alpha-aluminum(III) oxide, beryllium dopant on an aluminum site, charge -1 | r²SCAN | 3-atom average of the O net atomic charge (Bader) at 1.6 Å from the defect center -1.69 e | 3-atom average of the O net atomic charge (Bader) at 2.5 Å from the defect center -1.65 e | 3-atom average of the Al net atomic charge (Bader) at 2.9 Å from the defect center 2.51 e | 3-atom average of the Al net atomic charge (Bader) at 3.0 Å from the defect center 2.51 e | 3-atom average of the O net atomic charge (Bader) at 3.0 Å from the defect center -1.68 e | net Bader charge of one aluminum atom located 3.1 Å from the centre of the defect 2.52 e